Simulation summary

clean Ru(0001), surface Ru atom (bonded to 9 Ru, and to N of the adsorbate; 0.1 Å above the adsorbate-free surface's top heavy atom; one of 2 alike) beside intact adsorbed N2O, coverage 0.99 per nm² by r2SCAN+rVV10 (remark: at best metastable, as a reacted form is lower) => length of the shortest ruthenium–ruthenium bond 2.63 Å, d_max(Ru–Ru) 2.81 Å, ruthenium–nitrogen bond distance to the adsorbate 2.09 Å